Simulation summary

Calculations on substitutional Pt on the Au site in intermetallic CoAuSn6 (R-3, no. 148) (1/4 substitution) with SOGGA11 yield a density of states within about 0.4 eV of the Fermi level of 0.571 states/eV per atom.
With vdW-DF2, we obtain for substitutional Au on the Zn site (site 2 of 2) in CdZn2S3 (cadmium zinc sulfide) (P63mc, no. 186) (1/16 substitution) (remark: doubtful: the moment doesn't fit the electron count, so bands are partly filled on this k-mesh) a net spin moment of the cell of 0.554 μB and a largest spin moment on one atom of 0.142 μB.
Calculations on the (11-20) surface plane of ordered In0.75Ga0.25P0.25Sb0.75 (R3m, no. 160) (film 11.1 angstroms in thickness) with MACE-MPA-0 (machine-learned potential) yield a surface energy of 0.4 J/m2.
With optPBE-vdW, we obtain for a neutral Al vacancy (site 4 of 4) in YSc3Al4N8 (yttrium scandium aluminum nitride) (Cm, no. 8) (48-atom supercell) (remark: doubtful) a net spin moment of the cell of 0.241 μB and a largest spin moment on one atom of 0.105 μB.
Calculations on the (100) surface of Hf5TiN5 (C2/m) (14.1 Å film) with DFT-PBEsol yield a calculated band gap of 0.0 eV.
With BEEF-vdW, we obtain for a neutral La vacancy in intermetallic La2Au3Zn6 (P31m, no. 157) (33-site supercell, all Δμ = 0 relative to the elemental phases) (remark: doubtful: it includes the strain energy of another functional's geometry) a defect formation energy of 2.6 eV.
With HISS, we obtain for the (010) surface of CdHg4ZnS6 (Cm) (18.4 Å film) a calculated smallest direct gap of 1.814 eV.
With GW (G0W0@r2SCAN), we obtain for an atomically thin sheet of ordered GeS0.25Se0.5Te0.25 (Pm, no. 6) (3-layer stack) a calculated smallest direct gap of 1.568 eV.
Calculations on substitutional In on the Pd site in intermetallic Ba3Sr2Pd (Immm, no. 71) (16.7% In-doped) with DFT-r2SCAN yield a density of states within about 0.4 eV of the Fermi level of 1.090 states/eV per atom.
Calculations on Ti2TaSb (titanium tantalum antimonide) (P42/mmc, no. 131) with HSE03 yield a density of states within about 0.4 eV of the Fermi level of 1.097 states/eV per atom.
With DFT-r2SCAN, we obtain for a neutral native N interstitial in La3Si2N3O4 (I-4m2, no. 119) (60-atom supercell) a largest shift of a host atom of 0.753 Å.
With optB88-vdW, we obtain for the (110) surface plane of intermetallic YScPt2 (Fm-3m, no. 225) (film 7.1 angstroms in thickness) (remark: doubtful: it includes the strain energy of another functional's geometry) a surface energy of 1.3 J/m2.